Calculated properties

Q: What does PBEsol+DMFT give for PtNi3 in R-3m (+4.5% shear strain between [1-100] and [0001])?
A: The maximum PM-phase persistent d-shell moment is 0.435 μB, the maximum equal-time d-shell moment is 1.057 μB and the quasiparticle mass renormalisation is 2.551.

Q: What does PBEsol+DMFT give for HfNbO4 in I-4m2 (P = 4 GPa)?
A: The maximum PM-phase persistent d-shell moment is 0.593 μB, the maximum equal-time d-shell moment is 1.482 μB and the quasiparticle mass renormalisation is 1.718.

Task: estimate the PBEsol+DMFT result for Co2InZr in Immm.
Answer: maximum PM-phase persistent d-shell moment 0.523 μB, maximum equal-time d-shell moment 1.484 μB and quasiparticle mass renormalisation 2.090

Task: estimate the PBEsol+DMFT result for Si4Ti3 in I4/mmm.
Answer: maximum PM-phase persistent d-shell moment 0.205 μB, maximum equal-time d-shell moment 1.650 μB and quasiparticle mass renormalisation 1.165

Task: estimate the PBEsol+DMFT result for BaMnCoP2 in I-4m2.
Answer: maximum PM-phase persistent d-shell moment 0.520 μB, maximum equal-time d-shell moment 2.018 μB and quasiparticle mass renormalisation 1.443

Task: estimate the PBEsol+DMFT result for Al4Nb2Y in I4/mmm.
Answer: maximum PM-phase persistent d-shell moment 0.129 μB, maximum equal-time d-shell moment 1.759 μB and quasiparticle mass renormalisation 1.076

Task: estimate the PBEsol+DMFT result for delafossite cuprous aluminate in R-3m.
Answer: maximum PM-phase persistent d-shell moment 0.005 μB and maximum equal-time d-shell moment 0.364 μB

Task: estimate the PBEsol+DMFT result for Al3PdZr2 in R-3m (-1.5% strain applied along the [1-100] axis).
Answer: maximum PM-phase persistent d-shell moment 0.011 μB, maximum equal-time d-shell moment 0.767 μB and quasiparticle mass renormalisation 1.002

Q: What does PBEsol+DMFT give for CCo2CuSc in P4/mmm?
A: The maximum PM-phase persistent d-shell moment is 0.262 μB, the maximum equal-time d-shell moment is 1.431 μB and the quasiparticle mass renormalisation is 1.399.

Task: estimate the PBEsol+DMFT result for Au3Ru in Pm-3m.
Answer: maximum PM-phase persistent d-shell moment 0.882 μB, maximum equal-time d-shell moment 1.748 μB and quasiparticle mass renormalisation 1.593

Q: What does PBEsol+DMFT give for BaBr6NiZn in P312?
A: The maximum PM-phase persistent d-shell moment is 1.881 μB and the maximum equal-time d-shell moment is 1.915 μB.

Q: What does PBEsol+DMFT give for NiRuZnZr in Pmmm?
A: The maximum PM-phase persistent d-shell moment is 0.061 μB, the maximum equal-time d-shell moment is 1.419 μB and the quasiparticle mass renormalisation is 1.099.